Simulation summary

Ba$_2$MgH$_6$ (space group Fm$\bar{3}$m) by r²SCAN -> energy of formation -0.5 eV per atom